DFT results

Crystal, Space group, Case, Theory, Computed minimum vertical band gap [eV]
AlAs2B2P, No. 44, at 15 GPa, DFT-HSE06, 1.812